Relaxed structures from a DFT study of a neutral N atom on Ge's site in clean Ge(001)-2×1

They can include metastable forms and reference structures, such as a clean host or a free molecule. Learned potentials proposed many of the starting structures, and made any amorphous part.

A slab (Ge111H16N, net moment 0.5 μB), relaxed in r2SCAN+rVV10 with the first 32 atoms held:
128
Lattice="11.3144 0 0 0 11.3144 0 0 0 32.5" pbc="T T F"
H 3.415 0.586 6
H 9.072 0.586 6
H 5.071 2.242 6
H 10.728 2.242 6
H 0.586 3.415 6
H 6.244 3.415 6
H 2.242 5.071 6
H 7.899 5.071 6
H 3.415 6.244 6
H 9.072 6.244 6
H 5.071 7.899 6
H 10.728 7.899 6
H 0.586 9.072 6
H 6.244 9.072 6
H 2.242 10.728 6
H 7.899 10.728 6
Ge 4.243 1.414 7
Ge 9.9 1.414 7
Ge 1.414 4.243 7
Ge 7.072 4.243 7
Ge 4.243 7.072 7
Ge 9.9 7.072 7
Ge 1.414 9.9 7
Ge 7.072 9.9 7
Ge 0 0 8.414
Ge 5.657 0 8.414
Ge 2.829 2.829 8.414
Ge 8.486 2.829 8.414
Ge 0 5.657 8.414
Ge 5.657 5.657 8.414
Ge 2.829 8.486 8.414
Ge 8.486 8.486 8.414
Ge 1.414 1.414 9.817
Ge 7.071 1.415 9.826
Ge 4.243 4.243 9.823
Ge 9.9 4.242 9.818
Ge 1.415 7.071 9.826
Ge 7.072 7.072 9.816
Ge 4.242 9.9 9.818
Ge 9.9 9.9 9.824
Ge 2.827 0 11.227
Ge 8.486 -0.001 11.24
Ge 0 2.827 11.227
Ge 5.656 2.83 11.241
Ge 2.83 5.655 11.241
Ge 8.485 5.658 11.226
Ge -0.001 8.486 11.24
Ge 5.658 8.485 11.226
Ge 4.236 1.409 12.645
Ge 9.906 1.418 12.646
Ge 1.409 4.236 12.645
Ge 7.074 4.252 12.645
Ge 4.252 7.074 12.645
Ge 9.893 7.066 12.645
Ge 1.418 9.906 12.646
Ge 7.066 9.893 12.645
Ge 0.004 0.004 14.066
Ge 2.818 2.818 14.064
Ge 8.493 2.84 14.055
Ge 5.667 5.667 14.07
Ge 11.308 5.65 14.058
Ge 2.84 8.493 14.055
Ge 8.474 8.474 14.063
Ge 5.65 11.308 14.058
Ge 7.072 1.42 15.442
Ge 1.419 7.072 15.442
Ge 1.411 1.41 15.502
Ge 4.241 4.241 15.451
Ge 9.898 4.246 15.49
Ge 7.074 7.073 15.512
Ge 4.247 9.898 15.49
Ge 9.893 9.893 15.454
Ge 8.48 0.006 16.852
Ge 5.66 2.828 16.856
Ge 11.302 2.83 16.92
Ge 2.828 5.66 16.855
Ge 8.495 5.655 16.934
Ge 0.006 8.48 16.852
Ge 5.655 8.495 16.934
Ge 2.83 11.302 16.92
Ge 4.267 1.43 18.29
Ge 9.868 1.388 18.303
Ge 7.051 4.212 18.306
Ge 1.431 4.267 18.29
Ge 4.212 7.051 18.305
Ge 9.948 7.088 18.313
Ge 1.389 9.867 18.303
Ge 7.088 9.948 18.313
Ge 5.678 0.052 19.749
Ge 8.431 2.77 19.735
Ge 2.857 2.856 19.689
Ge 5.635 5.635 19.71
Ge 0.052 5.677 19.749
Ge 2.771 8.43 19.735
Ge 8.562 8.562 19.696
Ge 11.29 11.289 19.713
Ge 1.42 1.422 21.023
Ge 9.901 4.204 21.029
Ge 7.107 7.109 20.973
Ge 4.202 9.902 21.03
Ge 4.232 4.231 21.18
Ge 9.929 9.928 21.243
Ge 7.053 1.42 21.293
Ge 1.42 7.052 21.293
Ge 2.808 0.004 22.439
Ge 0.002 2.811 22.44
Ge 8.513 5.684 22.352
Ge 5.683 8.515 22.355
Ge 5.605 2.877 22.711
Ge 2.878 5.603 22.711
Ge 11.281 8.469 22.723
Ge 8.471 11.28 22.723
Ge 7.008 4.553 23.924
Ge 4.555 7.005 23.924
Ge 4.062 1.448 24.039
Ge 9.819 1.593 24.036
Ge 1.452 4.059 24.041
Ge 9.664 7.099 24.042
Ge 7.105 9.661 24.044
Ge 1.595 9.817 24.036
N 6.175 6.174 24.478
Ge 10.601 4.975 24.706
Ge 4.981 10.598 24.705
Ge 0.682 0.68 24.844
Ge 7.397 7.394 25.417
Ge 8.796 3.446 25.49
Ge 3.449 8.795 25.488
Ge 2.37 2.366 25.667

A slab (Ge111H16N), relaxed in r2SCAN+rVV10 with the first 32 atoms held:
128
Lattice="11.3144 0 0 0 11.3144 0 0 0 32.5" pbc="T T F"
H 3.415 0.586 6
H 9.072 0.586 6
H 5.071 2.242 6
H 10.728 2.242 6
H 0.586 3.415 6
H 6.244 3.415 6
H 2.242 5.071 6
H 7.899 5.071 6
H 3.415 6.244 6
H 9.072 6.244 6
H 5.071 7.899 6
H 10.728 7.899 6
H 0.586 9.072 6
H 6.244 9.072 6
H 2.242 10.728 6
H 7.899 10.728 6
Ge 4.243 1.414 7
Ge 9.9 1.414 7
Ge 1.414 4.243 7
Ge 7.072 4.243 7
Ge 4.243 7.072 7
Ge 9.9 7.072 7
Ge 1.414 9.9 7
Ge 7.072 9.9 7
Ge 0 0 8.414
Ge 5.657 0 8.414
Ge 2.829 2.829 8.414
Ge 8.486 2.829 8.414
Ge 0 5.657 8.414
Ge 5.657 5.657 8.414
Ge 2.829 8.486 8.414
Ge 8.486 8.486 8.414
Ge 1.414 1.414 9.818
Ge 7.072 1.415 9.826
Ge 4.243 4.243 9.825
Ge 9.901 4.242 9.817
Ge 1.415 7.072 9.826
Ge 7.071 7.071 9.817
Ge 4.242 9.901 9.817
Ge 9.9 9.9 9.825
Ge 2.829 0 11.225
Ge 8.486 0 11.24
Ge 0 2.829 11.225
Ge 5.657 2.83 11.24
Ge 2.83 5.657 11.24
Ge 8.487 5.657 11.223
Ge 0 8.486 11.24
Ge 5.657 8.487 11.223
Ge 4.237 1.409 12.644
Ge 9.906 1.421 12.645
Ge 1.409 4.237 12.644
Ge 7.079 4.251 12.644
Ge 4.251 7.079 12.644
Ge 9.893 7.064 12.644
Ge 1.421 9.905 12.645
Ge 7.064 9.893 12.644
Ge 0.011 0.011 14.057
Ge 2.822 2.822 14.056
Ge 8.49 2.836 14.057
Ge 11.304 5.647 14.057
Ge 5.675 5.675 14.058
Ge 2.836 8.49 14.057
Ge 8.476 8.476 14.056
Ge 5.647 11.304 14.057
Ge 7.068 1.412 15.445
Ge 4.25 4.249 15.434
Ge 1.412 7.068 15.445
Ge 9.899 9.899 15.437
Ge 1.416 1.416 15.498
Ge 9.898 4.24 15.494
Ge 7.078 7.078 15.512
Ge 4.24 9.897 15.494
Ge 5.654 2.835 16.841
Ge 2.835 5.654 16.84
Ge 11.311 8.488 16.841
Ge 8.488 11.311 16.841
Ge 11.309 2.828 16.919
Ge 8.498 5.656 16.93
Ge 5.656 8.498 16.93
Ge 2.828 11.309 16.919
Ge 4.265 1.447 18.287
Ge 9.879 1.371 18.296
Ge 7.05 4.209 18.296
Ge 1.447 4.265 18.287
Ge 4.209 7.05 18.296
Ge 9.947 7.099 18.308
Ge 1.372 9.878 18.296
Ge 7.099 9.947 18.308
Ge 5.715 0.096 19.72
Ge 2.828 2.828 19.705
Ge 8.46 2.777 19.704
Ge 5.612 5.612 19.695
Ge 0.097 5.715 19.72
Ge 2.777 8.46 19.704
Ge 8.528 8.528 19.703
Ge 11.269 11.269 19.737
Ge 9.969 4.208 20.957
Ge 7.069 7.069 20.987
Ge 4.208 9.969 20.957
Ge 1.394 1.394 21.073
Ge 4.215 4.215 21.181
Ge 7.095 1.455 21.295
Ge 1.455 7.095 21.295
Ge 9.889 9.889 21.256
Ge 8.543 5.615 22.281
Ge 5.615 8.544 22.281
Ge 11.307 2.837 22.445
Ge 2.836 11.308 22.444
Ge 5.602 2.877 22.709
Ge 2.877 5.602 22.709
Ge 11.302 8.49 22.74
Ge 8.49 11.302 22.74
Ge 7.004 4.584 23.925
Ge 4.585 7.004 23.925
Ge 4.262 1.265 24.047
Ge 1.265 4.261 24.047
Ge 9.89 6.828 23.969
Ge 6.829 9.889 23.969
Ge 9.997 1.467 24.055
Ge 1.467 9.997 24.054
N 6.318 6.318 24.507
Ge 7.649 7.649 24.598
Ge 2.115 2.115 24.806
Ge 9.109 3.647 24.858
Ge 3.647 9.109 24.858
Ge 0.453 0.453 25.623
Ge 10.876 5.251 25.657
Ge 5.251 10.876 25.656

A slab (Ge111H16N), relaxed in r2SCAN+rVV10 with the first 32 atoms held:
128
Lattice="11.3144 0 0 0 11.3144 0 0 0 32.5" pbc="T T F"
H 3.415 0.586 6
H 9.072 0.586 6
H 5.071 2.242 6
H 10.728 2.242 6
H 0.586 3.415 6
H 6.244 3.415 6
H 2.242 5.071 6
H 7.899 5.071 6
H 3.415 6.244 6
H 9.072 6.244 6
H 5.071 7.899 6
H 10.728 7.899 6
H 0.586 9.072 6
H 6.244 9.072 6
H 2.242 10.728 6
H 7.899 10.728 6
Ge 4.243 1.414 7
Ge 9.9 1.414 7
Ge 1.414 4.243 7
Ge 7.072 4.243 7
Ge 4.243 7.072 7
Ge 9.9 7.072 7
Ge 1.414 9.9 7
Ge 7.072 9.9 7
Ge 0 0 8.414
Ge 5.657 0 8.414
Ge 2.829 2.829 8.414
Ge 8.486 2.829 8.414
Ge 0 5.657 8.414
Ge 5.657 5.657 8.414
Ge 2.829 8.486 8.414
Ge 8.486 8.486 8.414
Ge 1.414 1.414 9.818
Ge 7.072 1.415 9.824
Ge 4.244 4.243 9.825
Ge 9.899 4.243 9.818
Ge 1.414 7.072 9.824
Ge 7.071 7.07 9.818
Ge 4.242 9.901 9.818
Ge 9.901 9.9 9.824
Ge 2.829 0.001 11.228
Ge 8.487 -0.001 11.236
Ge -0.001 2.828 11.225
Ge 5.661 2.832 11.239
Ge 2.828 5.658 11.236
Ge 8.483 5.655 11.227
Ge 0.002 8.487 11.238
Ge 5.656 8.485 11.225
Ge 4.241 1.413 12.642
Ge 9.905 1.417 12.644
Ge 1.409 4.238 12.64
Ge 4.246 7.077 12.644
Ge 9.893 7.066 12.639
Ge 1.42 9.905 12.649
Ge 7.067 9.894 12.64
Ge 7.078 4.248 12.656
Ge 11.3 5.646 14.049
Ge 0.01 0.012 14.06
Ge 2.827 2.829 14.052
Ge 8.495 2.826 14.066
Ge 5.661 5.671 14.063
Ge 2.835 8.49 14.062
Ge 8.481 8.48 14.051
Ge 5.651 11.306 14.051
Ge 1.401 7.065 15.442
Ge 9.9 9.9 15.445
Ge 1.426 1.423 15.487
Ge 7.068 1.403 15.455
Ge 9.908 4.236 15.495
Ge 4.237 4.25 15.455
Ge 7.075 7.081 15.491
Ge 4.245 9.906 15.488
Ge 5.648 2.822 16.849
Ge 11.31 8.483 16.848
Ge 2.831 0.005 16.911
Ge 0.028 2.836 16.922
Ge 8.48 5.647 16.902
Ge 2.808 5.661 16.858
Ge 5.667 8.507 16.914
Ge 8.49 11.304 16.861
Ge 4.261 1.44 18.309
Ge 9.904 1.386 18.277
Ge 7.042 4.21 18.285
Ge 1.451 4.267 18.344
Ge 4.202 7.079 18.267
Ge 9.917 7.077 18.28
Ge 1.392 9.88 18.283
Ge 7.099 9.929 18.331
Ge 5.699 0.072 19.74
Ge 8.483 2.794 19.674
Ge 5.565 5.609 19.653
Ge 0.027 5.716 19.728
Ge 2.812 8.492 19.707
Ge 8.513 8.468 19.713
Ge 11.282 11.263 19.707
Ge 2.876 2.841 19.769
Ge 9.888 4.242 21.03
Ge 6.967 7.052 20.98
Ge 1.4 1.383 21.061
Ge 4.239 9.956 21.054
Ge 7.141 1.445 21.228
Ge 1.439 7.101 21.2
Ge 9.905 9.851 21.19
Ge 4.263 4.276 21.263
Ge 11.276 2.81 22.422
Ge 8.357 5.627 22.36
Ge 5.607 8.471 22.404
Ge 2.895 0.092 22.482
Ge 8.484 11.235 22.631
Ge 5.919 3.046 22.696
Ge 2.782 5.668 22.678
Ge 0.043 8.507 22.653
N 7.311 4.33 23.534
Ge 9.889 6.933 23.916
Ge 9.973 1.323 23.983
Ge 1.213 4.25 23.997
Ge 4.436 6.94 23.995
Ge 6.917 9.861 23.974
Ge 1.449 10.066 24.048
Ge 4.419 1.407 24.088
Ge 8.979 3.555 24.32
Ge 7.772 7.698 24.71
Ge 3.625 9.149 24.745
Ge 2.183 2.16 24.762
Ge 6.379 5.556 25.098
Ge 10.623 5.125 25.479
Ge 0.466 0.513 25.635
Ge 5.283 10.859 25.603

A slab (Ge111H16N), relaxed in r2SCAN+rVV10 with the first 32 atoms held:
128
Lattice="11.3144 0 0 0 11.3144 0 0 0 32.5" pbc="T T F"
H 3.415 0.586 6
H 9.072 0.586 6
H 5.071 2.242 6
H 10.728 2.242 6
H 0.586 3.415 6
H 6.244 3.415 6
H 2.242 5.071 6
H 7.899 5.071 6
H 3.415 6.244 6
H 9.072 6.244 6
H 5.071 7.899 6
H 10.728 7.899 6
H 0.586 9.072 6
H 6.244 9.072 6
H 2.242 10.728 6
H 7.899 10.728 6
Ge 4.243 1.414 7
Ge 9.9 1.414 7
Ge 1.414 4.243 7
Ge 7.072 4.243 7
Ge 4.243 7.072 7
Ge 9.9 7.072 7
Ge 1.414 9.9 7
Ge 7.072 9.9 7
Ge 0 0 8.414
Ge 5.657 0 8.414
Ge 2.829 2.829 8.414
Ge 8.486 2.829 8.414
Ge 0 5.657 8.414
Ge 5.657 5.657 8.414
Ge 2.829 8.486 8.414
Ge 8.486 8.486 8.414
Ge 1.415 1.414 9.818
Ge 7.072 1.415 9.825
Ge 4.244 4.244 9.824
Ge 9.899 4.242 9.818
Ge 1.414 7.072 9.824
Ge 7.071 7.071 9.818
Ge 4.242 9.9 9.818
Ge 9.901 9.9 9.824
Ge 2.829 0.001 11.228
Ge 8.487 0 11.236
Ge -0.001 2.827 11.225
Ge 5.66 2.832 11.239
Ge 2.828 5.658 11.236
Ge 8.483 5.654 11.227
Ge 0.001 8.487 11.238
Ge 5.656 8.485 11.225
Ge 4.242 1.413 12.642
Ge 9.906 1.418 12.644
Ge 1.408 4.238 12.64
Ge 4.246 7.076 12.644
Ge 9.895 7.064 12.639
Ge 1.42 9.906 12.648
Ge 7.067 9.894 12.64
Ge 7.076 4.249 12.656
Ge 8.475 8.471 14.049
Ge 0.004 0.006 14.062
Ge 2.82 2.822 14.05
Ge 8.5 2.832 14.064
Ge 5.654 5.667 14.066
Ge 11.309 5.653 14.051
Ge 2.84 8.496 14.06
Ge 5.657 11.312 14.052
Ge 1.414 7.072 15.445
Ge 9.894 9.887 15.442
Ge 1.42 1.416 15.488
Ge 7.079 1.408 15.455
Ge 4.231 4.239 15.455
Ge 9.909 4.246 15.492
Ge 7.064 7.079 15.495
Ge 4.251 9.912 15.487
Ge 5.65 2.819 16.849
Ge 11.311 8.481 16.848
Ge 2.833 0.003 16.911
Ge 0.021 2.838 16.914
Ge 2.818 5.661 16.861
Ge 8.476 5.651 16.902
Ge 5.665 8.514 16.921
Ge 8.49 11.294 16.858
Ge 4.268 1.432 18.308
Ge 9.907 1.374 18.267
Ge 7.039 4.213 18.285
Ge 1.443 4.27 18.331
Ge 4.214 7.076 18.276
Ge 9.906 7.088 18.28
Ge 1.394 9.878 18.283
Ge 7.095 9.937 18.344
Ge 8.438 2.737 19.653
Ge 2.901 2.871 19.74
Ge 5.622 5.654 19.673
Ge 11.297 5.685 19.714
Ge 2.777 8.453 19.707
Ge 8.545 8.513 19.728
Ge 0.007 11.298 19.707
Ge 5.67 0.048 19.769
Ge 9.882 4.138 20.981
Ge 7.07 7.06 21.028
Ge 1.471 1.41 21.054
Ge 4.211 9.887 21.061
Ge 4.274 4.313 21.227
Ge 1.366 7.077 21.19
Ge 9.929 9.925 21.2
Ge 7.105 1.434 21.263
Ge 11.3 2.779 22.404
Ge 8.456 5.53 22.359
Ge 5.639 8.449 22.42
Ge 2.921 0.067 22.483
Ge 2.75 5.656 22.631
Ge 5.874 3.091 22.696
Ge 0.023 8.53 22.653
Ge 8.498 11.268 22.678
N 7.159 4.483 23.533
Ge 9.762 7.061 23.916
Ge 9.768 1.609 23.995
Ge 1.376 4.09 23.975
Ge 4.152 7.147 23.982
Ge 7.078 9.699 23.998
Ge 4.236 1.592 24.09
Ge 1.581 9.936 24.05
Ge 6.386 6.155 24.317
Ge 0.663 0.798 24.746
Ge 10.527 4.944 24.709
Ge 4.989 10.67 24.764
Ge 8.383 3.553 25.096
Ge 7.955 7.796 25.48
Ge 2.374 2.456 25.604
Ge 3.342 8.953 25.636

A slab (Ge111H16N, net moment 1 μB), relaxed in r2SCAN+rVV10 with the first 32 atoms held:
128
Lattice="11.3144 0 0 0 11.3144 0 0 0 32.5" pbc="T T F"
H 3.415 0.586 6
H 9.072 0.586 6
H 5.071 2.242 6
H 10.728 2.242 6
H 0.586 3.415 6
H 6.244 3.415 6
H 2.242 5.071 6
H 7.899 5.071 6
H 3.415 6.244 6
H 9.072 6.244 6
H 5.071 7.899 6
H 10.728 7.899 6
H 0.586 9.072 6
H 6.244 9.072 6
H 2.242 10.728 6
H 7.899 10.728 6
Ge 4.243 1.414 7
Ge 9.9 1.414 7
Ge 1.414 4.243 7
Ge 7.072 4.243 7
Ge 4.243 7.072 7
Ge 9.9 7.072 7
Ge 1.414 9.9 7
Ge 7.072 9.9 7
Ge 0 0 8.414
Ge 5.657 0 8.414
Ge 2.829 2.829 8.414
Ge 8.486 2.829 8.414
Ge 0 5.657 8.414
Ge 5.657 5.657 8.414
Ge 2.829 8.486 8.414
Ge 8.486 8.486 8.414
Ge 1.414 1.414 9.818
Ge 7.072 1.415 9.825
Ge 4.244 4.243 9.825
Ge 9.899 4.242 9.818
Ge 1.414 7.072 9.824
Ge 7.071 7.071 9.817
Ge 4.242 9.9 9.818
Ge 9.901 9.9 9.824
Ge 2.829 0.001 11.227
Ge 8.486 -0.001 11.237
Ge -0.001 2.828 11.225
Ge 5.66 2.831 11.24
Ge 2.828 5.657 11.238
Ge 8.484 5.656 11.226
Ge 0.001 8.487 11.239
Ge 5.656 8.484 11.225
Ge 4.24 1.412 12.643
Ge 9.905 1.418 12.644
Ge 1.408 4.237 12.642
Ge 4.247 7.075 12.645
Ge 9.893 7.066 12.64
Ge 1.419 9.906 12.648
Ge 7.066 9.895 12.641
Ge 7.077 4.25 12.652
Ge 0.005 0.008 14.062
Ge 2.821 2.821 14.054
Ge 8.498 2.834 14.061
Ge 5.659 5.666 14.065
Ge 11.304 5.65 14.051
Ge 2.84 8.495 14.059
Ge 8.476 8.476 14.052
Ge 5.654 11.31 14.053
Ge 1.411 7.07 15.439
Ge 9.894 9.894 15.445
Ge 1.418 1.416 15.492
Ge 7.074 1.412 15.451
Ge 4.236 4.24 15.454
Ge 9.908 4.242 15.495
Ge 7.068 7.079 15.495
Ge 4.249 9.907 15.49
Ge 11.312 8.481 16.844
Ge 2.83 -0.001 16.914
Ge 0.021 2.838 16.922
Ge 5.65 2.817 16.853
Ge 2.818 5.661 16.852
Ge 8.477 5.65 16.906
Ge 5.664 8.506 16.923
Ge 8.488 11.31 16.857
Ge 4.262 1.432 18.311
Ge 9.9 1.387 18.282
Ge 7.035 4.217 18.29
Ge 1.455 4.27 18.329
Ge 4.206 7.07 18.277
Ge 9.92 7.082 18.279
Ge 1.391 9.872 18.286
Ge 7.096 9.943 18.33
Ge 8.44 2.765 19.675
Ge 5.585 5.627 19.677
Ge 0.019 5.696 19.716
Ge 2.777 8.449 19.711
Ge 8.545 8.514 19.703
Ge 11.307 11.285 19.705
Ge 5.672 0.047 19.762
Ge 2.9 2.869 19.753
Ge 1.446 1.407 21.044
Ge 9.895 4.182 20.992
Ge 7.025 7.084 20.969
Ge 4.207 9.892 21.057
Ge 1.4 7.069 21.222
Ge 9.939 9.893 21.202
Ge 7.079 1.462 21.257
Ge 4.277 4.286 21.277
Ge 8.521 5.715 22.304
Ge 0.008 2.81 22.408
Ge 5.627 8.452 22.412
Ge 2.904 0.069 22.479
Ge 8.454 11.243 22.62
Ge 2.738 5.612 22.692
Ge 0.032 8.513 22.679
Ge 5.884 3.07 22.765
N 7.29 4.501 23.571
Ge 9.851 1.445 23.97
Ge 9.824 7.032 23.959
Ge 4.21 7.106 23.988
Ge 7.061 9.708 23.99
Ge 1.622 9.889 24.044
Ge 4.192 1.583 24.092
Ge 1.231 4.152 24.063
Ge 9.034 3.796 24.354
Ge 6.503 6.206 24.362
Ge 0.775 0.764 24.819
Ge 4.966 10.664 24.789
Ge 10.73 5.256 25.459
Ge 8.034 7.885 25.478
Ge 2.368 2.509 25.614
Ge 3.368 8.9 25.633

A slab (Ge111H16N), relaxed in r2SCAN+rVV10 with the first 32 atoms held:
128
Lattice="11.3144 0 0 0 11.3144 0 0 0 32.5" pbc="T T F"
H 3.415 0.586 6
H 9.072 0.586 6
H 5.071 2.242 6
H 10.728 2.242 6
H 0.586 3.415 6
H 6.244 3.415 6
H 2.242 5.071 6
H 7.899 5.071 6
H 3.415 6.244 6
H 9.072 6.244 6
H 5.071 7.899 6
H 10.728 7.899 6
H 0.586 9.072 6
H 6.244 9.072 6
H 2.242 10.728 6
H 7.899 10.728 6
Ge 4.243 1.414 7
Ge 9.9 1.414 7
Ge 1.414 4.243 7
Ge 7.072 4.243 7
Ge 4.243 7.072 7
Ge 9.9 7.072 7
Ge 1.414 9.9 7
Ge 7.072 9.9 7
Ge 0 0 8.414
Ge 5.657 0 8.414
Ge 2.829 2.829 8.414
Ge 8.486 2.829 8.414
Ge 0 5.657 8.414
Ge 5.657 5.657 8.414
Ge 2.829 8.486 8.414
Ge 8.486 8.486 8.414
Ge 1.415 1.414 9.816
Ge 7.069 1.416 9.827
Ge 4.245 4.241 9.827
Ge 9.9 4.243 9.816
Ge 1.414 7.072 9.825
Ge 7.072 7.072 9.817
Ge 4.242 9.9 9.817
Ge 9.901 9.9 9.825
Ge 2.828 -0.001 11.225
Ge 8.485 0.001 11.236
Ge 0 2.829 11.221
Ge 2.829 5.656 11.236
Ge 8.487 5.658 11.224
Ge 0 8.486 11.243
Ge 5.657 8.486 11.222
Ge 5.657 2.829 11.25
Ge 9.906 1.421 12.639
Ge 1.408 4.236 12.638
Ge 4.249 7.077 12.639
Ge 9.894 7.064 12.648
Ge 1.42 9.907 12.648
Ge 7.065 9.895 12.639
Ge 4.232 1.402 12.652
Ge 7.082 4.256 12.652
Ge 0.002 0.011 14.056
Ge 2.808 2.817 14.057
Ge 8.506 2.84 14.057
Ge 11.312 5.646 14.055
Ge 5.663 5.674 14.061
Ge 2.844 8.493 14.054
Ge 8.47 8.479 14.054
Ge 5.651 11.298 14.061
Ge 7.074 1.42 15.433
Ge 4.24 4.238 15.434
Ge 1.422 7.071 15.44
Ge 9.893 9.901 15.44
Ge 1.397 1.416 15.503
Ge 9.917 4.242 15.503
Ge 7.064 7.087 15.505
Ge 4.25 9.885 15.505
Ge 8.478 0.007 16.84
Ge 5.657 2.829 16.833
Ge 2.837 5.65 16.84
Ge 0 8.486 16.829
Ge 8.489 5.662 16.899
Ge 2.825 11.309 16.899
Ge 0 2.829 16.959
Ge 5.657 8.486 16.968
Ge 4.266 1.434 18.269
Ge 9.839 1.381 18.32
Ge 7.049 4.223 18.269
Ge 1.476 4.276 18.32
Ge 4.213 7.003 18.328
Ge 9.925 7.101 18.273
Ge 1.39 9.87 18.273
Ge 7.101 9.969 18.328
Ge 5.657 0.077 19.747
Ge 8.385 2.8 19.733
Ge 2.93 2.857 19.733
Ge 5.657 5.579 19.747
Ge 0.029 5.695 19.684
Ge 2.771 8.427 19.69
Ge 8.544 8.545 19.69
Ge 11.285 11.276 19.684
Ge 1.428 1.42 20.97
Ge 9.886 4.238 20.971
Ge 7.087 7.107 20.985
Ge 4.227 9.865 20.986
Ge 1.413 7.04 21.203
Ge 9.901 9.932 21.202
Ge 6.901 1.563 21.346
Ge 4.414 4.093 21.346
Ge 2.881 0.044 22.331
Ge 0 2.829 22.337
Ge 8.432 5.614 22.331
Ge 5.657 8.486 22.39
N 5.658 2.828 22.474
Ge 8.459 0.02 22.681
Ge 2.856 5.636 22.681
Ge 0 8.486 22.692
Ge 4.327 1.659 23.673
Ge 6.987 3.997 23.672
Ge 9.937 1.539 23.945
Ge 1.379 4.117 23.946
Ge 9.702 7.028 23.976
Ge 4.171 7.274 23.989
Ge 7.145 9.696 23.99
Ge 1.613 9.943 23.977
Ge 6.23 6.175 24.566
Ge 5.086 10.794 24.565
Ge 0.816 0.781 24.718
Ge 10.499 4.875 24.717
Ge 2.583 2.507 25.427
Ge 8.732 3.149 25.426
Ge 7.914 7.837 25.567
Ge 3.401 9.133 25.565

A slab (Ge111H16N), relaxed in r2SCAN+rVV10 with the first 32 atoms held:
128
Lattice="11.3144 0 0 0 11.3144 0 0 0 32.5" pbc="T T F"
H 3.415 0.586 6
H 9.072 0.586 6
H 5.071 2.242 6
H 10.728 2.242 6
H 0.586 3.415 6
H 6.244 3.415 6
H 2.242 5.071 6
H 7.899 5.071 6
H 3.415 6.244 6
H 9.072 6.244 6
H 5.071 7.899 6
H 10.728 7.899 6
H 0.586 9.072 6
H 6.244 9.072 6
H 2.242 10.728 6
H 7.899 10.728 6
Ge 4.243 1.414 7
Ge 9.9 1.414 7
Ge 1.414 4.243 7
Ge 7.072 4.243 7
Ge 4.243 7.072 7
Ge 9.9 7.072 7
Ge 1.414 9.9 7
Ge 7.072 9.9 7
Ge 0 0 8.414
Ge 5.657 0 8.414
Ge 2.829 2.829 8.414
Ge 8.486 2.829 8.414
Ge 0 5.657 8.414
Ge 5.657 5.657 8.414
Ge 2.829 8.486 8.414
Ge 8.486 8.486 8.414
Ge 1.414 1.414 9.817
Ge 7.069 1.416 9.827
Ge 4.245 4.241 9.827
Ge 9.9 4.244 9.817
Ge 1.414 7.072 9.825
Ge 7.072 7.071 9.816
Ge 4.242 9.901 9.816
Ge 9.901 9.899 9.825
Ge 2.828 -0.001 11.225
Ge 8.485 0.001 11.236
Ge 0 2.829 11.222
Ge 2.829 5.656 11.236
Ge 8.487 5.658 11.224
Ge 0 8.486 11.243
Ge 5.657 8.486 11.221
Ge 5.657 2.829 11.25
Ge 9.905 1.421 12.639
Ge 1.409 4.236 12.639
Ge 4.25 7.077 12.638
Ge 9.893 7.065 12.648
Ge 1.421 9.906 12.648
Ge 7.065 9.894 12.638
Ge 4.23 1.404 12.652
Ge 7.084 4.254 12.652
Ge 0.007 0.015 14.054
Ge 2.812 2.822 14.061
Ge 8.502 2.835 14.061
Ge 11.307 5.642 14.054
Ge 5.669 5.677 14.057
Ge 2.84 8.488 14.055
Ge 8.475 8.484 14.055
Ge 5.646 11.294 14.057
Ge 7.066 1.412 15.433
Ge 4.248 4.246 15.433
Ge 1.415 7.064 15.44
Ge 9.899 9.908 15.44
Ge 1.399 1.421 15.505
Ge 9.916 4.236 15.505
Ge 7.07 7.089 15.503
Ge 4.244 9.883 15.503
Ge 8.479 0.008 16.84
Ge 5.657 2.829 16.833
Ge 2.836 5.649 16.84
Ge 0 8.486 16.829
Ge 8.491 5.661 16.899
Ge 2.823 11.311 16.899
Ge 0 2.829 16.968
Ge 5.657 8.486 16.959
Ge 4.263 1.437 18.269
Ge 9.832 1.384 18.328
Ge 7.051 4.22 18.269
Ge 1.483 4.273 18.328
Ge 4.21 7.01 18.32
Ge 9.93 7.096 18.273
Ge 1.385 9.875 18.273
Ge 7.104 9.961 18.32
Ge 5.685 0.101 19.733
Ge 2.906 2.829 19.747
Ge 8.408 2.828 19.747
Ge 5.629 5.556 19.733
Ge 0.059 5.715 19.69
Ge 2.79 8.456 19.684
Ge 8.524 8.515 19.684
Ge 11.256 11.256 19.69
Ge 1.378 1.399 20.986
Ge 9.935 4.259 20.986
Ge 7.066 7.058 20.97
Ge 4.247 9.914 20.971
Ge 1.446 7.072 21.202
Ge 9.869 9.899 21.203
Ge 6.922 1.584 21.346
Ge 4.393 4.072 21.346
Ge 2.872 0.053 22.331
Ge 8.441 5.604 22.331
Ge 5.656 8.486 22.336
Ge -0.001 2.829 22.39
N 5.658 2.829 22.474
Ge 8.465 0.027 22.681
Ge 2.849 5.63 22.681
Ge 0 8.486 22.692
Ge 4.49 1.498 23.673
Ge 6.826 4.158 23.672
Ge 4.369 7.107 23.946
Ge 6.946 9.863 23.946
Ge 10.103 1.341 23.99
Ge 1.212 4.315 23.989
Ge 9.858 6.873 23.977
Ge 1.458 10.097 23.977
Ge 2.311 2.255 24.565
Ge 9.005 3.4 24.566
Ge 7.705 7.669 24.718
Ge 3.611 9.301 24.719
Ge 5.978 5.902 25.426
Ge 5.337 11.067 25.427
Ge 0.648 0.571 25.566
Ge 10.668 5.084 25.565
